optB88-vdW on rev-vdW-DF2 geometries run on clean Ni(111), ordered monolayer of the thiol C11H25NS (R-SH → RS* + ½ H2, R = 11-aminoundecyl) (remark: not checked against measurements; a small difference, which magnifies errors) finished: energy change per molecule added on taking the packing density from 3.85 to 4.81 per nm² (negative if energy is released) = -3.0 eV, energy change per molecule added on taking the packing density from 4.81 to 5.50 per nm² (negative if energy is released) = -3.6 eV
DLPNO-CCSD(T)/CBS//B3LYP-D4 plus ωB97M-V/SMD solvation run on reaction of Si(NH2)F2-NHSiH3 (Si3N4 cluster model) with two HF in water to break the Si–N bond, 3 more waters included explicitly, 1 mol dm⁻³ etchant with its components already associated, proceeds associatively, not by the lowest path found (remark: this method missed its lab check; rough, as a constrained structure stands in for a saddle; ωB97M-V's Si-N barriers are far below those from measured etch rates) finished: ΔG‡ at 25 °C (maximum rise in G from the reactants or any prior minimum) = 68.2 kJ/mol
HSE06 on r2SCAN geometries run on gallium monophosphide (GaP) in F-43m, no. 216, Si on Ga's site at the P core of the 90° Shockley partial, Burgers vector 1/6⟨112⟩, line along ⟨110⟩, glide plane (111), core structure: glide set, with the double-period reconstruction, one defect per 15.4 Å of line (remark: the same calculation in r2SCAN missed its lab check in Si; includes the potential of a charged line, which depends on the cell) finished: binding energy to the dislocation (positive = attractive) at a Fermi level 0.52 eV above the VBM = 0.06 eV, binding energy to the dislocation (positive = attractive) at a Fermi level 1.48 eV above the VBM = 1.10 eV
r2SCAN+rVV10 run on α-cristobalite SiO2(101) surface with 4.9 single silanol groups per nm², band of the bend of OH bonded to Si (the lower in wavenumber of 2 such; one mode per cell) at the reacting site after the step Mg-O-H* + Hf(NMe2)4 → Mg-O-Hf(NMe2)3* + HNMe2 (earlier: MgCp2 binds at O-H and loses Cp as CpH, then H2O replaces the grafted group's Cp with OH, releasing CpH), lateral cell size 1.6 nm² (remark: the product may have lower forms) finished: weight of the assigned motion in the band = 79 %